DFT results

[r²SCAN+rVV10] Cd₄S₃Cl₂ (I4̄m2): magnetic moment per atom = 0.0 μB/atom
[DFT (r2SCAN)] Sc2SnS4 (Pnma): V/N = 22 Å^3/atom
[r²SCAN+rVV10] LiGe₄Se (P3̄m1): magnetic moment per atom = 0.0 μB/atom
[DFT (r2SCAN)] Co₆GeSi (Pmmn): V/N = 11 Å^3/atom